Calculated properties

crystal & space group & case & theory & remark & result & lab value \\
\hline
K₃CaNi₂F₉ & P4/mmm & - & PBE+U & - & a 4.236 angstrom; c-axis lattice parameter 12.50 angstrom & - \\
cubic SrTiO3 & Pm-3m & - & LAK & - & calculated minimum direct energy gap 2.786 eV & smallest direct gap = 3.75 eV (cubic perovskite, Γ-Γ) \\
Ba₂ZrTiO₆ & Fm3̄m & +1% uniaxial strain along [001] & PET-MAD-S 1.6 (machine-learned potential) & - & ΔE vs. the undeformed cell 1.113 meV atom⁻¹; uniaxial stress (+ tensile, − compressive) 2.540 GPa & - \\
SmCo2ZnGa & P4/nmm & - & DFT-PBE & - & a 4.066 angstrom; c-axis lattice parameter 9.996 angstrom & - \\
HfTaSe₄ & - & nanosheet & DFT-PBE & - & work function φ 4.86 eV & - \\
TaNb₂VO₁₀ & Pm & +2% uniaxial strain along [010], other dimensions held & HSEsol & - & calculated energy band gap 2.79 eV & - \\
LaBiAl₂O₆ & P3̄m1 & - & DFT-r2SCAN & - & heat of formation -2.68 eV atom⁻¹ & - \\
Ge₃Sb₄ & P6₃/m & - & DFT-PBE & - & C11 33.49 GPa; C12 17.92 GPa; C13 22.25 GPa; C33 51.73 GPa; C44 0.17 GPa & - \\
InBNP & R3m & - & DFT-PBEsol & - & heat of formation -0.23 eV atom⁻¹ & - \\
WZrS4 & P-6m2 & - & optB86b-vdW & doubtful & near-Fermi-level density of states (DOS, window half-width ≈ 0.2 eV) 0.192 states/eV per atom & - \\
NiO2 & - & sheet, +3% biaxial strain in its plane & SCAN & - & ΔE vs. the undeformed cell 22.68 meV atom⁻¹; mean normal membrane stress (tension positive) 5.652 N/m & - \\
SnTe & Cmcm & -0.5% uniaxial strain along [100] & DFT (LDA) & doubtful & near-Fermi-level density of states (DOS, window half-width ≈ 0.2 eV) 0.031 states/eV per atom & - \\